Ti2CoVSi2 (R3m, No. 160); SevenNet-0 (machine-learned potential); bulk modulus B 152 GPa
CoCuAl2 (Cmme, No. 67); GGA-PBEsol; bulk modulus B 160 GPa
Pb3Mg2Se5 (R-3m); MACE-MPA-0 (machine-learned potential); bulk modulus B 50 GPa
Sr2AuP (R3m, No. 160), lattice fixed to that of Ba2AuP; LC-ωPBE+SOC; bulk modulus B 14 GPa
Ta2Si (I4/mmm, No. 139); r²SCAN; bulk modulus B 206 GPa
marcasite-type NiSe2 (Pnnm); GGA-PBEsol; bulk modulus B 110 GPa
Hf2TiS6 (P-31m); optPBE-vdW; bulk modulus B 35 GPa
CsSbF4 (C2, No. 5); SevenNet-0 (machine-learned potential); bulk modulus B 14 GPa
LiLuPdGe (F-43m, No. 216); optB86b-vdW; bulk modulus B 97 GPa
Y3HfO (Pm-3m, No. 221); SevenNet-l3i5 (machine-learned potential); bulk modulus B 89 GPa
Ta2VFe3 (P63/mmc, No. 194); MACE-MPA-0 (machine-learned potential); bulk modulus B 200 GPa
Ta3Au (Cmmm), at 8 GPa; GGA-PBEsol; bulk modulus B 243 GPa